DFT results

r²SCAN predicts that P substituting for Te (5-fold site) in Ba2SnTe3 in P-1 (1 in 18) has a mean separation between the doped site and its nearest neighbour (NN) of 2.473 Å.
r²SCAN predicts that a neutral Li interstitial in Ca2GeP2 in Cmc21 (30-atom cell, from the pure elements) has an E_f of 0.30 eV.
PBEsol predicts that tetragonal YNi4Sb2 in P42/mnm has a near-Fermi-level density of states (DOS, window half-width ≈ 0.4 eV) of 0.764 states/eV per atom, a G_Hill of 51.83 GPa, a Hill-averaged Young's modulus of 138.3 GPa, an elastic modulus C11 of 170.9 GPa, an elastic modulus C12 of 111.9 GPa and an elastic modulus C13 of 117.3 GPa.
SevenNet-0 (machine-learned potential) gives O-site H (next to 2 Mg and 4 Zn) in tetragonal Mg2ZnO3 in I4/mmm (on 1 of 15 sublattice sites) a substitutional energy of 4.29 eV.
r²SCAN predicts that a neutral W-on-Mo antisite defect in tetragonal WMoCuAl5 in P4/mmm (supercell of 32 atoms) has a near-Fermi-level density of states (DOS, window half-width ≈ 0.4 eV) of 0.127 states/eV per atom.
LDA predicts that a two-dimensional crystal of monoclinic Pb2HgO2Cl2 in C2/m (number of layers: 2) has a calculated bandgap of 2.37 eV.
r²SCAN+SOC predicts that tetragonal NbMoRu6 in P4/mmm has a near-Fermi-level density of states (DOS, window half-width ≈ 0.4 eV) of 0.997 states/eV per atom.
PBEsol gives monoclinic SnAs4S7 in Cm a ΔE_f of -0.14 eV atom⁻¹.
HSEsol gives orthorhombic Ga2Al2P3As in Cmm2 a cell volume per atom of 20.6 Å3/atom.
r²SCAN gives neutral interstitial O in rhombohedral LiIrBi2O6 in R3 (supercell of 30 atoms) a greatest distance moved by any host atom of 0.986 Å.
vdW-DF-C09 predicts that a (010)-oriented surface of orthorhombic SrAgAl2Si in Imm2 (4.4 Å thin film) has an electron work function of 3.14 eV.
SOGGA gives triclinic Au4C6Se5S in P1 (remark: doubtful: it includes the strain energy of another functional's geometry) a mixing enthalpy with respect to P-1 Au2C3S3 and P-1 Au2C3Se3 of 1.131 meV atom⁻¹.
HSE06 gives a (001)-oriented surface of tolovkite (IrSbS) in P213 (12.1 Å thin film) a γ_surf of 1.31 J/m2.
r²SCAN gives the (010) surface of Ge3Si in Pmc21 (20.6 Å film, hydrogen-capped) an IP of 4.29 eV.
SevenNet-0 (machine-learned potential) gives VCo2NiSi5 in P3m1 an elastic modulus C44 of 10.70 GPa, a polycrystalline Poisson's ratio ν (Hill average) of 0.447, a polycrystalline longitudinal elastic wave velocity v_l of 6.481 km/s, a polycrystalline shear wave velocity of 2.009 km/s and a Debye temperature from elastic wave velocities of 288.9 K.
LDA predicts that a neutral K interstitial in KAs4O6Br in P6/mmm (36-atom cell, from the pure elements) (remark: doubtful: it includes the strain energy of another functional's geometry) has an E_f of -0.05 eV.